Calculated properties

SnGe5 (P3m1, #156) was studied in rev-vdW-DF2, where its calculated electronic gap between occupied and empty levels equals 0.000 eV. Within r²SCAN, a neutral lithium monovacancy in RbLiCl2 (Cmcm, #63) (simulation box of 48 atoms) is found to have a net μ_spin per cell of 1 μB and a largest local magnetic moment (spin contribution) of 0.428 μB. Ca4InSb (P4/mmm, #123) was studied in PBEsol, where its C33 equals 60.77 GPa, its C44 equals 16.29 GPa, its ν_VRH equals 0.256, its aggregate compressional wave velocity V_P equals 4.165 km s⁻¹, its aggregate shear-wave velocity V_S equals 2.385 km s⁻¹ and its elastic-constant Debye temperature T_D equals 241.9 K. Ag3Cu2 (P4mm, #99) was studied in PBEsol (remark: without LO-TO splitting), where its highest optical phonon frequency at Γ equals 228 cm⁻¹. Within r²SCAN, a neutral selenium monovacancy in Sr3SSe2 (Immm, #71) (simulation box of 30 atoms) is found to have an average outward displacement of the defect's nearest neighbors of -0.025 Å and a largest displacement magnitude among host-lattice atoms of 0.036 Å. Within PBEsol, AgCu2Al2 (P4/mbm, #127) is found to have an E_form of -0.11 eV/atom. The (001) surface of Au2Ag3In2 (C2/m) (13.1 Å film) was studied in OFR2, where its work function equals 4.12 eV. A sheet of BSe (R-3m) (1 layer) was studied in rev-vdW-DF2, where its optical absorption of the free-standing film at λ = 589 nm equals 0.000 % and its optical absorption of the free-standing film at λ = 193 nm equals 26.96 %. The (110) surface of MgTaRuIr (F-43m, #216) (d_slab = 6.6 Å) was studied in PBEsol, where its surface formation energy equals 2.53 J/m². A neutral Te-on-Zn antisite (site 2 of 4) in Cd2Zn2Se3Te (Pm) (32-atom cell, from the pure elements) was studied in PBEsol, where its E_form equals 2.84 eV. Within PBEsol, lead on the silicon site (next to 6 Hf and 2 Si) in hafnium disilicide (HfSi2) (C2/c, #15) (1-in-20 replacement) is found to have a D(E) averaged from about 0.4 eV below to about 0.4 eV above E_F of 0.280 states/eV per atom. The (100) surface of MgLaRhGe2 (I-4m2, #119) (d_slab = 8.3 Å) was studied in PBEsol, where its work function equals 3.39 eV. The (001) surface of tetragonal YNbO4 (I41/a) (5.4 Å film) was studied in r2SCAN+D3(BJ), where its E_vac − E_CBM equals 2.82 eV. Within HSE12s, a sheet of Ta5Te2 (I4/mmm) (1 layer) is found to have a D(E) averaged from about 0.2 eV below to about 0.2 eV above E_F of 0.475 states/eV per atom. Within PBEsol, the (10-10) surface of Ti2GaN MAX phase (d_slab = 12.9 Å) is found to have a surface formation energy of 2.77 J/m². The (10-10) surface of Mg2IrAl3 (P63/mmc, #194) (d_slab = 9.1 Å) was studied in PBEsol, where its surface formation energy equals 1.04 J/m². Within sX-LDA, the (001) surface of SrPb2F6 (Immm) (6.2 Å film) is found to have an IP of 7.35 eV. CsRb2Au3SbAs (R3m, #160) was studied in OFR2, where its m_h* (harmonic average over directions) equals 0.553 mₑ. Within HSE06, HfSiC2 (Pmc21, #26) is found to have a calculated direct band gap of 1.213 eV. Mg3CdAsSe2I (P1, #1) was studied in PET-OMat-S (machine-learned potential), where its aggregate shear-wave velocity V_S equals 1.917 km s⁻¹ and its elastic-constant Debye temperature T_D equals 205.4 K. The (010) surface of Mg3SeTe2 (Cc, #9) (d_slab = 20.0 Å) was studied in r²SCAN, where its surface formation energy equals 0.44 J/m². The (11-20) surface of LaYGa2Al2 (P-3m1, #164) (d_slab = 8.6 Å) was studied in HSE06, where its work function equals 3.99 eV. Within PET-OMat-S (machine-learned potential), CsVSSe2 (P-1, #2) is found to have a cell volume per atom of 31.3 Å³ per atom. Within HSE06, a neutral sulfur antisite on the selenium site in CaAl2S2Se2 (Cccm, #66) (56-atom supercell, referenced to the pure elements) is found to have an E_form of -0.33 eV.